Crystal & Symmetry & Case & Method & Remark & Result \\
\hline
the reaction H2* → 2 H* on Al/Sc-terminated Al3Sc(111) precovered with 4.3 N(CH3)2 per nm² & - & 1.16 nm² cell & r2SCAN+rVV10//rev-vdW-DF2 & the same calculation in rev-vdW-DF2 missed its lab check on clean surfaces' barriers & activation barrier from the adsorbed reactant 0.49 eV; reverse activation barrier from the separately adsorbed products 0.89 eV; energy of the transition state relative to the gas-phase reactant 0.15 eV \\
MoOF4(ads) → MoOF3(ads) + F(ads) on the Mo(321) surface & - & - & RPBE//rev-vdW-DF2 & this method puts whole depositions too far uphill & reaction energy (each species adsorbed separately) -1.45 eV \\
α-Al2O3 & R-3c & Ga on Al's site next to Y on Al's site, charge +1, spin 1/2, about C1 symmetry, nucleus: Y with 8 O at 2.07 to 3.07 Å, part of the defect, 4.24 Å from the atom with the most spin & DD-PBE0 on HSE06 geometries & - & net spin on the atom (in its Voronoi cell) 0.004 electrons \\
an As dangling bond (backed by two Ga) near the interface of Al2O3 on As-terminated GaAs(001) & - & 0.7 Å into the GaAs from interface 1, the upper As-terminated (001) face of GaAs against Al2O3, total charge 0, reaction: among the atoms of As-H + HF, a step that breaks As-H and F-H and forms As-As and H-H & r2SCAN & one path at one site in one model; a more direct path may be much lower; a doubtful saddle; no saddle lies above both ends; not checked against measurements & energy of the transition state relative to the neutral passivated site alone and HF in the gas -0.30 eV \\
regular As-As bond with added H and OH near the interface of Al2O3 on As-terminated In0.5Ga0.5As(001) & - & distance from interface 1 1.2 Å, within In0.5Ga0.5As, upper (001) face ending in As and adjoining Al2O3 & r2SCAN & one site in one model; a lower structure may be missing; includes a wider rearrangement of the stack; not checked against measurements & passivation reaction energy (negative if exothermic) exchanging atoms with H2 molecules and O2 molecules (Fermi level at mid-gap of In0.5Ga0.5As) -3.80 eV; passivation reaction energy (negative if exothermic) from H2O (Fermi level at mid-gap of In0.5Ga0.5As) -1.32 eV \\
N-decorated V_O near the interface between SiO2 and the polar GaN surfaces & - & amorphous SiO2 on GaN(0001) (Ga face), interface no. 1, 0.7 Å from the interface into the SiO2 & TASK & one site in one model; one charge is only metastable; the same calculation in HSE06 missed its lab check & transition level above valence band of GaN (+1/0) -0.06 eV \\
Ni(TMEDA)Cl2* + Zn* → Ni(TMEDA)Cl* + ZnCl* on Ni(111) & - & tmeda: tetramethylethylenediamine & RPBE//rev-vdW-DF2 & only an estimate, as no saddle converged & activation barrier from the separately adsorbed reactants 0.62 eV \\
BN & F-43m & Mg on B's site next to a vacancy of B, charge -1, spin 1/2, about C1 symmetry, nucleus: N with 4 B at 1.56 to 1.58 Å, 2.43 Å from the atom with the most spin & PBEsol on HSE06 geometries & the ground state is unsure & isotropic ¹⁴N hyperfine coupling a 5.56 MHz; axial ¹⁴N hyperfine coupling b (A∥ = a + 2b) 2.42 MHz; quadrupole coupling eQVzz/h of ¹⁴N 0.12 MHz; net spin on the atom (in its Voronoi cell) 0.038 electrons \\
monoclinic ZrO2 & P21/c & Ge on Zr's site next to Hf on Zr's site, charge -1, spin 1/2, about C1 symmetry, nucleus: O with 1 Ge at 1.84 Å, 1 Zr at 2.07 Å and 1 Hf at 2.15 Å, 1.84 Å from the atom with the most spin & HSE06 & this charge is never the stable one & net p spin on the atom (in its PAW sphere) 0.064 electrons \\
zircon (ZrSiO4) & - & substitutional nitrogen on the oxygen site (N_O), net magnetization 1 μB (q = +4), 2 μB (q = +3) & HSE06 & it has rearranged away from the named sites; the same atoms are lower as another defect; one charge is never the lowest (negative U); one vibration describes it poorly; such barriers missed their lab check, and real ones can be far lower & classical capture barrier from the configuration-coordinate curves (hole capture at charge +3) 0.74 eV \\
amorphous In-Ga oxide (In:Ga = 1:5) & - & O atom (bonded to 1 In and 2 Ga; 2.45 Å from the defect) at interstitial H (charge +1; as a hydroxyl; nearest metals Ga at 2.4 Å, Ga at 2.6 Å, Ga at 2.7 Å, In at 2.8 Å and In at 2.9 Å) & r2SCAN & not checked against measurements; a learned potential made the glass; without the cell's charged background, about 0.2 eV higher per unit of positive charge; with the core hole its sign may differ & initial-state O 1s binding-energy shift (relative to its element's mean in the defect-free film) -0.12 eV; initial-state O 1s binding-energy shift (relative to the same atom without the defect) -0.04 eV \\
reaction Cu(P(CH3)3)(Cp)* → Cu(cyclo[CCHCHCHCH])(P(CH3)3)* + H* on Cu(111) & - & - & r2SCAN+rVV10//rev-vdW-DF2 & this method puts whole depositions too far uphill; an adsorbate's ring lies on the surface, and has nearly left its metal & reaction energy (each species adsorbed separately) -0.09 eV \\
clean Pd(111) & - & C atom (in C2H5; bonded to 3 H and C; one of 2 alike) of reacted AlEt3 (split into C2H5Al (on Pd) and 2 × C2H5 (on Pd)), surface coverage 0.95 nm⁻² & r2SCAN+rVV10 & other products may be lower & shortest bond length C-H 1.09 Å; longest bond length C-H 1.10 Å; bond length C-C 1.51 Å; height above the adsorbate-free surface's top heavy atom 2.8 Å \\
S in place of one Si atom 0.7 Å below the Si/Ti-terminated TiSi(210) surface & - & axes b < c < a & r2SCAN+rVV10 on rescaled rev-vdW-DF2 geometries & the same calculation in rev-vdW-DF2 missed its lab check on pure metals & substitution energy (S taken from gaseous H2S minus H2, Si returned to solid Si) -0.47 eV; segregation energy (from the like site 5.0 Å deep, negative if this site is favored) -0.69 eV \\
amorphous phase of In-Ga-Zn-O with 1:3:2 cation stoichiometry & - & O atom (bonded to 2 In and 1 Zn; to 2 In and 2 Zn without the defect; 3.78 Å from the defect) at interstitial H (charge +1; as a hydroxyl; nearest metals Ga at 2.3 Å, Zn at 2.4 Å, Zn at 2.4 Å, Ga at 2.7 Å and Zn at 2.7 Å) & r2SCAN & not checked against measurements; a learned potential made the glass; without the cell's charged background, about 0.2 eV higher per unit of positive charge; with the core hole its sign may differ & initial-state O 1s binding-energy shift (relative to its element's mean in the defect-free film) -0.64 eV; initial-state O 1s binding-energy shift (relative to the same atom without the defect) -0.13 eV \\
4H-silicon carbide & #186 & substitutional silver on the silicon site (Ag_Si), 4H polytype, charge 0, spin 3/2, on the hexagonal site of Si, about C3v symmetry, nucleus: C with 4 Si at 1.88 Å, 4.77 Å from the atom with the most spin, mean of 6 alike & HSE06 & - & isotropic ¹³C hyperfine coupling a 4.32 MHz; axial ¹³C hyperfine coupling b (A∥ = a + 2b) 1.20 MHz; net spin on the atom (in its Voronoi cell) 0.032 electrons; net s spin on the atom (in its PAW sphere) 0.002 electrons; net p spin on the atom (in its PAW sphere) 0.018 electrons \\